Simulation summary

| Formula | Space group | Theory | Result |
|---|---|---|---|
| Cd2HgSe3 | Imm2 | PBEsol | GH 15.03 GPa; Young's modulus (Voigt–Reuss–Hill average) 41.10 GPa; Poisson's ratio (Hill) 0.368; polycrystalline P-wave velocity 3.343 km/s; vt (polycrystal) 1.530 km/s; Debye temperature derived from elastic moduli 167.9 K |
| Mg₂CdCl₆ | No. 12 | PET-OMat-S+D3(BJ) (machine-learned potential) | GH 12.28 GPa; Young's modulus (Voigt–Reuss–Hill average) 31.29 GPa; Poisson's ratio (Hill) 0.274 |